CoHf4P (#125) | r²SCAN | largest atom-resolved magnetic moment 1.23 μB | magnetisation μ_0M 0.00 T | spin polarization ratio at the Fermi energy (absolute value) 0.0 % | energy change from FM to the most stable non-FM ordering -100 meV per magnetic atom
rhombohedral AlBiO3 (#161), gap: HSE06, wavelength: 589, thickness: 500 | r2SCAN+D4 with independent particles and HSE06's gap, at 589 nm | n at 589 nm (for ħω < direct E_g) 2.37 | Δn at 589 nm (for hν < direct E_g) 0.059
LiTi2Cl6 (P-1) | r2SCAN+rVV10 | average volume per atom 21.4 Å³ per atom
β-CuSCN (#186) | GGA-PBE | net magnetic moment μ 0.00 μ_B/atom
CoFe2P (#82) | r²SCAN | largest atom-resolved magnetic moment 2.77 μB | magnetisation μ_0M 1.57 T | spin polarization ratio at the Fermi energy (absolute value) 41 % | energy change from FM to the most stable non-FM ordering 66 meV per magnetic atom
CsIrO4 (Pnma) | r²SCAN | formation energy -1.00 eV/atom
Ni3Fe (#139) | r²SCAN | density 8.88 g/cm3 | E_hull (compound itself excluded from the hull) 32 meV per atom | atomization energy per atom 4.75 eV/atom | D(E_F) 0.98 per eV per atom
Fe3BO6 (#62) | HSE | largest atom-resolved magnetic moment 3.92 μB | magnetisation μ_0M 0.00 T | energy change from FM to the most stable non-FM ordering -193 meV per magnetic atom
Ga13Nb5 (#65) | GGA-PBE | shear modulus μ 88 GPa | modulus of elasticity in tension 213 GPa
Ag3K2CsSb2 (#166) | HSE | calculated minimum direct band gap 1.70 eV
BiAgCs2 (#63) | GGA-PBE | formation energy -0.34 eV/atom
Al2BaO4 (#44) | r²SCAN | formation energy -3.32 eV/atom; vs measured: Al2BaO4 (P63): formation enthalpy = -2326 kJ/mol, or -3.444 eV/atom
TaInBa2O6 (#166) | HSE | calculated bandgap energy 4.14 eV
BaAg3P2O8 (#12) | r²SCAN | calculated bandgap energy 0.58 eV
Ga3NiU (#107) | r²SCAN | formation energy -0.43 eV/atom
InZn2AgS4 (#82) | r2SCAN+rVV10 | density 4.63 g/cm3 | E_hull (compound itself excluded from the hull) 11 meV per atom | atomization energy per atom 3.44 eV/atom
FeTiGe (#189) | r²SCAN | net magnetic moment μ 0.00 μ_B/atom
Tc3Nb3Cs2Te6 (#174) | r2SCAN+rVV10 | formation energy -0.71 eV/atom
chalcopyrite InLiSe2 | GGA-PBE | average volume per atom 27.1 Å³ per atom
ordered CsSr0.5Ca0.5Bi (#11) | HSE | calculated minimum direct band gap 1.61 eV
AlLiSi2N4 (#7) | HSE | average volume per atom 9.7 Å³ per atom
NbOsB (Pnma) | GGA-PBE | density 12.90 g/cm3 | E_hull (compound itself excluded from the hull) 122 meV per atom | atomization energy per atom 7.63 eV/atom | D(E_F) 0.49 per eV per atom
La6OsI10 (P-1) | r2SCAN+rVV10 | formation energy -1.52 eV/atom
NiCrSi (#62) | r²SCAN | compression modulus 151 GPa
C14 Be2Cr | r²SCAN | largest atom-resolved magnetic moment 2.65 μB | magnetisation μ_0M 0.00 T | energy change from FM to the most stable non-FM ordering -369.1 meV per magnetic atom
Rh2Co3Fe11 (#221) | r²SCAN | average volume per atom 12.0 Å³ per atom
MnCoGe (Ima2) | r²SCAN | average volume per atom 12.9 Å³ per atom
W2LuNaO8 (#15) | r²SCAN | average volume per atom 12.7 Å³ per atom
SbF3 (#148) | DD-r2SCANH with spin-orbit coupling | lowest direct band-to-band transition energy minus band gap in DD-r2SCANH 0.43 eV
NiRb2C2 (#164) | r2SCAN+rVV10 | average volume per atom 24.2 Å³ per atom
ordered Rb0.5Li0.5Si (#227) | HSE | calculated minimum direct band gap 1.49 eV
Sn5Sb2Te8 (#164) | HSE | calculated bandgap energy 0.24 eV